Simulation summary

With harmonic transition-state theory on optB88-vdW//rev-vdW-DF2, we obtain for the reaction SiHCl3* → SiHCl2* + Cl* on Si-terminated C54-TiSi2(111) precovered with 5.9 I per nm² (1.36 nm² cell) (remark: the same calculation in rev-vdW-DF2 missed its lab check on clean surfaces' barriers; the layer has a lower arrangement that the search missed; the surface itself rearranges; only an estimate, as no saddle converged) a lg(k_fwd/s⁻¹) at 200 °C of -8.4, a lg(k_fwd/s⁻¹) at 300 °C of -4.9, a lg(k_fwd/s⁻¹) at 400 °C of -2.5 and a log10 of the probability of reaction per impinging gas molecule at 300 °C, provided the layer does not block it of -16.7.
Calculations on an O vacancy near the Al2O3/As-terminated GaAs(001) interface (2.5 Å into the amorphous Al2O3 from interface 1, the upper As-terminated (001) face of GaAs against Al2O3, total charge +1, reaction: H in the O vacancy → the vacancy + H on a nearby anion) with HISS (remark: one path at one site in one model; not checked against measurements) yield an energy barrier from the initial state to the transition state of 2.31 eV.
With r2SCAN+rVV10, we obtain for initially bare α-MoO3(010), after adsorbing 3.1 HCl per nm² (1.29 nm² cell) (remark: a rebuilt layer, which a real surface needn't reach; from a provisional projection; the slab may be too thin) an average ICOHP of the H-O bonds for added H coordinated to 1 O of -8.87 eV and a mean hydrogen–oxygen bond order (ICOBI) for added hydrogen bound to 1 O of 0.69.
With LAK on r2SCAN geometries, we obtain for an O atom (bonded to 1 In, 1 Ga and 1 Zn; 3.26 Å from the defect) at interstitial H (charge -1; as H on metal; nearest metals Zn at 1.6 Å, Zn at 1.8 Å, Zn at 2.9 Å, In at 3.3 Å and Ga at 3.5 Å) in amorphous In-Ga-Zn oxide (In:Ga:Zn = 1:2:1) (remark: such values missed their lab check; a learned potential made the glass; usually not the lowest form at this charge; includes a lasting rearrangement of the glass) a C_Q (e²qQ/h) of ¹⁷O of 3.91 MHz.
With r2SCAN+rVV10, we obtain for wz-GaN:Mg,Sn with 16.7% Mg and 16.7% Sn as percentages of all cation sites (no applied stress, one SQS realization with cell contents Ga32Mg8Sn8N48) a ρ of 5.776 g/cm3, an effective polar phonon frequency (⊥ c) of 523 cm^-1 and an effective polar phonon frequency along the c axis of 498 cm^-1.
Calculations on Se on C's site in 4H-SiC (P63mc) (4H polytype, charge +1, spin 1/2, on the hexagonal site of C, about Cs symmetry, nucleus: C with 4 Si at 1.84 to 1.89 Å, 1.84 Å from the atom with the most spin, mean of 2 alike) with HSE06 yield a ¹³C hyperfine A-tensor eigenvalue closest to zero of 18.8 MHz, a ¹³C hyperfine tensor eigenvalue with the second-largest absolute value of 19.1 MHz, a principal ¹³C hyperfine coupling constant of largest magnitude of 24.5 MHz and a core-polarization contribution to the ¹³C isotropic hyperfine coupling constant of -0.51 MHz.
With r2SCAN+rVV10 on rev-vdW-DF2 geometries, we obtain for an ordered monolayer of the carboxylic acid C5H10O2 (R-COOH → RCOO* + ½ H2, R = butyl) on Nb(110) (clean surface) (4.34 molecules/nm², 1 per cell) (remark: not checked against measurements; a carboxylate has bent over, and binds through its carbon too) a reaction energy per molecule relative to the uncoated surface and gas-phase molecules (negative = favorable) of -3.71 eV.
With GGA-PBEsol, we obtain for the band of the Si-O stretch of OH bonded to Ru and Si (mixed with the C-C stretch of CH2 bonded to two C; 2 modes per cell) at the reacting site after the step Ru(chd)(CO)3 → Ru(chd)(CO)2* + CO (chd = 1,3-cyclohexadiene) on (101) surface of α-cristobalite SiO2 with 4.9 Q³ silanols/nm² (cell area 1.6 nm²) (remark: the product may have lower forms) a d_avg of the bonds involved in the stretching mode of 1.658 Å.
Calculations on the reaction AlH2(Me-amd)* → AlH(Me-amd)* + H* on Al/Ru-terminated RuAl(110) (Me-amd: N,N'-dimethylacetamidinate) with harmonic transition-state theory on optB88-vdW//rev-vdW-DF2 (remark: the same calculation in rev-vdW-DF2 missed its lab check on barriers) yield a lg(k_fwd/s⁻¹) at 200 °C of 12.0, a lg(k_fwd/s⁻¹) at 300 °C of 12.2, a lg(k_fwd/s⁻¹) at 400 °C of 12.4 and a log10 of the reactive sticking coefficient at 300 °C of 0.0.
With CCSD(T)//ωB97X-D3(BJ), we obtain for gaseous MoCl4Br (name: bromotetrachloromolybdenum) (remark: not checked against measurements) an ionization energy (adiabatic) of 9.06 eV, a vertical electron affinity EA_v of 3.78 eV, an AEA of 4.21 eV and an anion vertical electron detachment energy (VEDE) of 4.29 eV.
Calculations on the transition state in the aqueous cleavage of the Sn-O bond of Sn(CH3)(OH)2-OSn(OH)2CH3 (a cluster model of a tin-oxo resist) by water (helped by NH3) (3 further explicit waters, etchant at 1 mol/L, hydrolysis; at this point: Sn-O breaks) with ωB97M-V/SMD//B3LYP-D4 yield a Wiberg bond index of the Sn–O bond to the leaving group of 0.13, an IAO net charge q(Sn) of the central atom of 1.82 e and a q_IAO(leaving O) of -0.89 e.
With r²SCAN, we obtain for Cl-decorated O vacancy near the interface of amorphous HfO2 on amorphous SiO2 (within non-crystalline HfO2, 2.7 Å from interface no. 1) (remark: one site in one model; a metastable level in HSE06; the glass itself may hold the carrier; involves a charge at which the stack's own anions bond to each other; the same calculation in HSE06 missed its lab check) a +3/+2 trap level above the valence band edge of amorphous HfO2 of 0.11 eV.
Calculations on an O atom (neighbours Ga at 1.85 Å (which has 4 O), Ga at 1.87 Å (4 O), Ga at 1.93 Å (4 O)) in a-Ga2O3 (melt-quench model no. 6, without defects) with r²SCAN (remark: not checked against measurements; a learned potential made the glass) yield an initial-state O 1s binding energy relative to the average for oxygen in the defect-free film of 0.36 eV.
Calculations on perovskite KTaO3 ((110) film at -2% biaxial strain, space group Cmmm, pseudocubic axes a ≤ b) with r2SCAN+rVV10 (remark: not checked against measurements; functionals disagree on whether it's polar; the soft mode is very sensitive to the pseudopotentials) yield a P_ionic from formal oxidation states of 0.0 μC/cm2.
Calculations on a Ga atom (bonded to 4 O; 3.57 Å from the defect) at an O vacancy with one H 2.9 Å away (charge -1; as H on metal; the missing O was bonded to 2 In, 1 Ga and 1 Zn; the metals nearest to the vacant site are Ga at 1.6 Å, In at 1.9 Å, Zn at 2.3 Å, In at 2.3 Å and Zn at 3.0 Å) in amorphous InGaZnO_x (In/Ga/Zn molar ratio 2/1/1) with LAK on r2SCAN geometries (remark: such values missed their lab check; a learned potential made the glass; it may ionize in a larger cell; metals trap two of the electrons, and in HSE06 such forms are almost never as stable as charge +1) yield a C_Q (e²qQ/h) of ⁷¹Ga of -23.1 MHz.
With PBEsol on r2SCAN geometries, we obtain for interstitial O (1.8 Å into the amorphous Ta2O5 from the electrode's outer plane; nearest its centre are O at 0.0 Å, Ti at 1.8 Å and Ti at 1.9 Å) in a stack of amorphous Ta2O5 between TiN(001) electrodes with 5.2 more O per nm² (remark: atoms' shifts narrowly missed their lab check; one small model of the interface; includes a wider rearrangement of the stack) a defect-induced initial-state O 1s CLS of a single atom at 3.1 Å from the centre of the defect of -0.08 eV, a defect-induced initial-state Ta 4f CLS of a single atom at 3.3 Å from the centre of the defect of -0.08 eV, a defect-induced initial-state N 1s CLS of a single atom at 3.4 Å from the centre of the defect of -0.15 eV and a defect-induced initial-state Ta 4f CLS of a single atom at 3.4 Å from the centre of the defect of 0.20 eV.
Calculations on a zero-bias junction of FE Hf0.5Zr0.5O2(001) (Pca2_1) with O-terminated IrO2(100) on both sides (8 cation planes thick, ordered alloy, rutile IrO2 strained to fit the film, abrupt single-domain model, polarization counted from cubic fluorite, with 1/2 O added for each outermost cation at its top interface, polarized toward the top interface, reached by spontaneous reversal from the opposite polarity) with TASK on r2SCAN+rVV10 geometries (remark: the same calculation in HSE06 missed its lab check) yield an electron barrier Φe at the interface with negative bound polarization charge of 4.33 eV, an electron barrier Φe at the interface with positive bound polarization charge of 3.22 eV, a hole Schottky barrier height with polarization pointing away from the interface of 1.00 eV and a hole barrier Φh at the interface with positive bound polarization charge of 2.11 eV.
With LAK on r2SCAN geometries, we obtain for an In atom (bonded to 5 O; to 6 O without the defect; 2.87 Å from the defect) at interstitial H (charge -1; as a hydroxyl; nearest metals In at 2.6 Å, In at 2.6 Å, In at 2.6 Å, Ga at 2.8 Å and In at 2.9 Å) in amorphous indium gallium oxide with an atomic In:Ga ratio of 2:1 (remark: such values missed their lab check, which had only other elements; a learned potential made the glass; it may ionize in a larger cell; metals trap two of the electrons, and in HSE06 such forms are almost never as stable as charge +1) a ¹¹⁵In NMR quadrupolar coupling parameter C_Q of 240 MHz.
Calculations on the reactant complex of the gas-phase abstraction Sb(N(CH3)2)3 + OH → Sb(CH3NCH2)(N(CH3)2)2 + H2O (doublet) with r2SCAN-D4//ωB97X-D3(BJ) (remark: not checked against measurements) yield an enthalpy relative to the separated reactants at 298 K of -167.2 kJ mol⁻¹.
With HSE06 ΔSCF on r2SCAN geometries, we obtain for a Zn atom (neighbours O at 1.93, 2.00, 2.01 and 2.05 Å; nearest metal Zn at 3.02 Å) in amorphous indium zinc oxide with an atomic In:Zn ratio of 1:1 (melt-quench model no. 6, without defects) (remark: not checked against measurements; a learned potential made the glass) a Zn 2p binding energy relative to the average for zinc in the defect-free film of 0.24 eV.
Calculations on the reaction 1/2 F2(g) → F(surface) on F adsorbed on clean Rh(111), coverage 5.4 nm⁻² (0.75 nm² surface cell) with r2SCAN+rVV10 (remark: this method missed its lab check; r2SCAN+rVV10's magnetism here may be an artefact) yield a mean reaction energy between zero coverage and this coverage of -2.81 eV and a ΔEr averaged over the coverage interval starting at 4.0 nm⁻² and ending at this coverage of -2.60 eV.
With binary-encounter-Bethe (BEB) theory on G0W0 levels//ωB97X-D3(BJ), we obtain for gaseous SiCl2(OH)2 (name: dichlorodihydroxysilane) (remark: not checked against measurements) a total EI cross section (100 eV) of 12.5 Å², a total EI cross section (200 eV) of 10.1 Å², a total EI cross section (500 eV) of 5.98 Å² and a total EI cross section (1000 eV) of 3.63 Å².
With rev-vdW-DF2, we obtain for a pseudomorphic Pd overlayer on clean cubic TaN(100) (remark: the same calculation in r2SCAN+rVV10 missed its lab check on wetting; depends on the slab's thickness, as the crystal is unstable; a layer relaxed to another structure in this method; includes a change of the substrate itself; a soft, vacancy-free slab, unlike the real crystal) a layer 2 addition energy per atom, relative to the equilibrium bulk metal of -0.08 eV.
Calculations on the aqueous cleavage of the Sn-O bond of Sn(CH3)(OH)2-OSn(OH)2CH3 (a cluster model of a tin-oxo resist) by H3PO4 (3 further explicit waters, etchant at 1 mol/L, a path on which the metal first binds the new group) with r2SCAN-D4/SMD//B3LYP-D4 (remark: this method missed its lab check; the change with temperature is unreliable; a deeper minimum may come first, from which it would be higher; rough, as its top isn't a saddle; the metal has fewer neighbors than in many solids, so may react far more easily than its film; the metal may hold too few waters; ωB97M-V's barriers on metals are below measured ones; forms with a further bridge, which can be much lower, were left out) yield a log10 of the Eyring rate constant per bond (s⁻¹) at 80 °C and 1 M etchant of 8.3 and a log10 of the Eyring rate constant per bond (s⁻¹) at 160 °C and 1 M etchant of 9.3.